HSE run on β-MoSi2 (P6_222, #180), As_Si, μi = μi(pure element) for every species (remark: an unsure finite-size correction; not checked against measurements) finished: defect formation energy with EF halfway between the VBM and CBM = 1.62 eV, favored charge state for the Fermi level at the gap center = 1 e, formation energy in the +1 charge state with the Fermi level at the valence band maximum = 1.35 eV
HSE run on ScAl7N8 (Cm, #8), Fe_i, chemically ordered alloy, elemental reservoirs (Δμi = 0 for all species) (remark: a lower state may be missing; a hybrid suits this metal reservoir poorly; not checked against measurements) finished: defect formation energy with EF halfway between the VBM and CBM = 3.97 eV, favored charge state for the Fermi level at the gap center = 1 e, formation energy in the +3 charge state with the Fermi level at the valence band maximum = -1.82 eV, formation energy in the +2 charge state with the Fermi level at the valence band maximum = -1.03 eV, formation energy in the +1 charge state with the Fermi level at the valence band maximum = 1.29 eV, formation energy in the 0 charge state with the Fermi level at the valence band maximum = 5.49 eV
rev-vdW-DF2 with HSE06 band edges run on HfZrO4 (Cmmm, #65), Si_Zr, μi = μi(pure element) for every species (remark: not checked against measurements) finished: defect formation energy with EF halfway between the VBM and CBM = 3.74 eV, favored charge state for the Fermi level at the gap center = 0.00 e
HSE run on wurtzite AlN, Mg_Al, μi = μi(pure element) for every species (remark: not checked against measurements) finished: defect formation energy with EF halfway between the VBM and CBM = 1.84 eV, favored charge state for the Fermi level at the gap center = -1 e, formation energy in the 0 charge state with the Fermi level at the valence band maximum = 3.97 eV, formation energy in the -1 charge state with the Fermi level at the valence band maximum = 4.64 eV
HSE run on ZrO2 (Pca21), Al on Zr's site, with the pure elements as reservoirs (remark: a hybrid suits this metal reservoir poorly; not checked against measurements) finished: defect formation energy with EF halfway between the VBM and CBM = 3.54 eV, favored charge state for the Fermi level at the gap center = -1 e, formation energy in the +1 charge state with the Fermi level at the valence band maximum = 3.55 eV, formation energy in the -1 charge state with the Fermi level at the valence band maximum = 6.31 eV
HSE run on Pb2ZrTiO6 (R3m), interstitial Zn, with the pure elements as reservoirs (remark: a lower state may be missing; not checked against measurements) finished: defect formation energy with EF halfway between the VBM and CBM = 0.74 eV, favored charge state for the Fermi level at the gap center = 2 e, formation energy in the +2 charge state with the Fermi level at the valence band maximum = -3.19 eV, formation energy in the +1 charge state with the Fermi level at the valence band maximum = -0.04 eV, formation energy in the 0 charge state with the Fermi level at the valence band maximum = 3.70 eV
r2SCAN with HSE06 band edges run on yttrium aluminum garnet (Y3Al5O12), Sn_Y, μi = μi(pure element) for every species (remark: not checked against measurements) finished: defect formation energy with EF halfway between the VBM and CBM = 6.70 eV, favored charge state for the Fermi level at the gap center = 1 e
HSE run on cubic ZnSe, O_Se, μi = μi(pure element) for every species (remark: not checked against measurements) finished: defect formation energy with EF halfway between the VBM and CBM = -0.39 eV, favored charge state for the Fermi level at the gap center = 0.00 e, formation energy in the 0 charge state with the Fermi level at the valence band maximum = -0.39 eV
r2SCAN+rVV10 with HSE06 band edges run on hexagonal CdS, H_S, μi = μi(pure element) for every species (remark: not checked against measurements) finished: defect formation energy with EF halfway between the VBM and CBM = 2.47 eV, favored charge state for the Fermi level at the gap center = 1 e
rev-vdW-DF2 with HSE06 band edges run on alpha-quartz SiO2 (P3_221, #154), Ga_Si, μi = μi(pure element) for every species (remark: not converged with the cell's size; not checked against measurements) finished: defect formation energy with EF halfway between the VBM and CBM = 3.70 eV, favored charge state for the Fermi level at the gap center = -1 e
rev-vdW-DF2 with HSE06 band edges run on wurtzite GaN, Mo_Ga, μi = μi(pure element) for every species (remark: not checked against measurements) finished: defect formation energy with EF halfway between the VBM and CBM = 2.18 eV, favored charge state for the Fermi level at the gap center = 1 e
r2SCAN with HSE06 band edges run on anatase (TiO2), Mn_Ti, μi = μi(pure element) for every species (remark: not checked against measurements) finished: defect formation energy with EF halfway between the VBM and CBM = 4.24 eV, favored charge state for the Fermi level at the gap center = 0.00 e
rev-vdW-DF2 with HSE06 band edges run on hexagonal La2O3, C_O, Wyckoff site 1a, neighbours La: 6, O: 6, mean distance 2.94 Å, each chemical potential equal to the energy per atom of the pure element (remark: not checked against measurements) finished: defect formation energy with EF halfway between the VBM and CBM = 8.27 eV, favored charge state for the Fermi level at the gap center = 2 e
rev-vdW-DF2 with HSE06 band edges run on 4H-SiC, K_C, at the 2b position with 4 silicon neighbors averaging 1.88 Å away, atoms exchanged with the elements in their pure form (remark: a lower state may be missing; not converged with the cell's size; not checked against measurements) finished: defect formation energy with EF halfway between the VBM and CBM = 11.45 eV, favored charge state for the Fermi level at the gap center = 2 e
r2SCAN with HSE06 band edges run on cubic AlP, F_i, μi = μi(pure element) for every species (remark: a lower state may be missing; not checked against measurements) finished: defect formation energy with EF halfway between the VBM and CBM = -2.49 eV, favored charge state for the Fermi level at the gap center = -1 e
HSE run on zinc-blende GaP (F-43m), Sn on Ga's site, with the pure elements as reservoirs (remark: not checked against measurements) finished: defect formation energy with EF halfway between the VBM and CBM = 1.42 eV, favored charge state for the Fermi level at the gap center = 1 e, formation energy in the +1 charge state with the Fermi level at the valence band maximum = 0.29 eV, formation energy in the 0 charge state with the Fermi level at the valence band maximum = 2.46 eV